DFT results

Silver-site copper (next to 9 Ag and 5 Sc) in Sc₂Ag₃ (I4/mmm, #139) (substituted fraction x = 1/15) was studied in r²SCAN+SOC (remark: doubtful: it includes the strain energy of another functional's geometry), where its substitution energy equals 0.19 eV. Palladium-site indium (site 2 of 3) in Pd₅AuAl₆ (P2/m, #10) (substituted fraction x = 1/20) was studied in HSE06 hybrid DFT (remark: doubtful), where its substitution energy equals 3.01 eV. Ge substituting for As (site 2 of 3) in Ga8PAs5Sb2 (Pmm2) (1 in 10) was studied in PET-OMAD-S (machine-learned potential), where its substitution energy equals 0.90 eV. Zinc-site copper in Cd₃ZnSSe₃ (Amm2, #38) (substituted fraction x = 1/4) was studied in HSE06 hybrid DFT, where its substitution energy equals 2.13 eV.